Computed values

## AlBa3O (Pm-3m, No. 221)
PBEsol results
mean density of states in a window of roughly ±0.2 eV centred on E_F: 0.945 states/eV per atom
G_VRH: 18.09 GPa
modulus of elasticity (Hill average): 46.61 GPa
single-crystal elastic constant C11: 59.81 GPa
single-crystal elastic constant C12: 25.22 GPa
single-crystal elastic constant C44: 18.63 GPa

## Mg3BN3 (P6_3/mmc, No. 194)
LDA results
remark: without LO-TO splitting
ω_max(Γ): 1846 cm-1